Q: What does r2SCAN+U give for InMoO4 (P2_1/c)?
A: The √⟨u_a²⟩ of In at 298 K is 0.075 Å, the RMS atomic displacement (In, b axis, 298 K) is 0.064 Å, the rms thermal displacement of In atoms parallel to c at 298 K is 0.069 Å, the √⟨u_a²⟩ of Mo at 298 K is 0.060 Å, the RMS atomic displacement (Mo, b axis, 298 K) is 0.058 Å and the rms thermal displacement of Mo atoms parallel to c at 298 K is 0.058 Å.

Task: estimate the DFT (r2SCAN) result for KNaGeO3 (Pna2_1).
Answer: √⟨u_a²⟩ of K at 298 K 0.130 Å, RMS atomic displacement (K, b axis, 298 K) 0.118 Å, rms thermal displacement of K atoms parallel to c at 298 K 0.152 Å, √⟨u_a²⟩ of Na at 298 K 0.119 Å, RMS atomic displacement (Na, b axis, 298 K) 0.103 Å and rms thermal displacement of Na atoms parallel to c at 298 K 0.113 Å

Task: estimate the DFT (r2SCAN) result for TiTa2C3 (Immm).
Answer: √⟨u_a²⟩ of C at 298 K 0.056 Å, RMS atomic displacement (C, b axis, 298 K) 0.056 Å and rms thermal displacement of C atoms parallel to c at 298 K 0.056 Å

Q: What does r2SCAN+U give for AlCrW2O8 (P2/c)?
A: The √⟨u_a²⟩ of Al at 298 K is 0.058 Å, the RMS atomic displacement (Al, b axis, 298 K) is 0.063 Å, the rms thermal displacement of Al atoms parallel to c at 298 K is 0.062 Å, the √⟨u_a²⟩ of Cr at 298 K is 0.053 Å, the RMS atomic displacement (Cr, b axis, 298 K) is 0.053 Å and the rms thermal displacement of Cr atoms parallel to c at 298 K is 0.055 Å.